monoclinic Ca<sub>3</sub>Fe<sub>2</sub>Zn<sub>2</sub>P<sub>4</sub> (C2/m, #12) by DFT-PBE -> lattice constant a 6.850 Å, lattice constant b 3.978 Å, lattice constant c 15.36 Å, β of the conventional cell 90.10 °